Crystal  Space group  Case  Theory  Remark  Result  experiment
monoclinic SbScSe₃  P2₁/m  +1% uniaxial strain along [100]  r2SCAN+D3(BJ)  -  computed smallest valence-to-conduction band gap at the same k-point 1.047 eV  -
trigonal CaLi₂P₂Sr  P3̄m1  -  PBEsol  -  heat of formation -1.02 eV atom⁻¹  -
cubic Ag₂LiSi  Fm3̄m  -  r2SCAN-L  -  electronic density of states near the Fermi level (within about 0.2 eV) 0.253 states/eV per atom; average Fermi velocity 10.44 10⁵ m/s  -
tetragonal BeS  P4/nmm  -  SCAN+rVV10  -  computed electronic band gap 3.75 eV  BeS (F-43m): band gap 5.5 eV
Y2ScInN4  Cmmm  -  DD-RSH-CAM  -  computed electronic band gap 1.93 eV  -
hexagonal Cu₃Zn  P6̄m2  -  PBEsol  -  cell volume per atom 11.8 A^3/atom  -
orthorhombic AsBInP  Pmm2  -  r2SCAN+D4  -  electronic density of states near the Fermi level (within about 0.2 eV) 0.019 states/eV per atom  -
RbYSeTe  R3m  -  PET-MAD-S 1.6 (machine-learned potential)  -  heat of formation -1.86 eV atom⁻¹  -
BaN2  I4/mmm  -  vdW-DF-C09  -  basal-plane ρλ 14.36 10⁻¹⁶ Ω m²; ρλ product along [001] 6.954 10⁻¹⁶ Ω m²  -
orthorhombic CSe₂  Cmce  at 1.5 GPa  r2SCAN+D3(BJ)  without LO-TO splitting  highest phonon wavenumber at q = 0 (without LO–TO splitting) 1312 cm-1  -
orthorhombic MgO₄SnZn  Imma  -  rigid-ion Morse (force field)  without LO-TO splitting  highest phonon wavenumber at q = 0 (without LO–TO splitting) 775 cm-1  -
orthorhombic BCTi₂  Amm2  -  HSE06  -  min. optical phonon freq. at Γ (imag. as negative) 309.9 cm-1  -